Calculated properties

We ran DFT (LDA) on Ag2SiTe3 (Cmc2_1) and found that its hole mass (harmonic mean over directions) is 0.442 m_e.
When In2GaN3 (Pm) is calculated with HISS, the hole mass (harmonic mean over directions) is 0.372 m_e.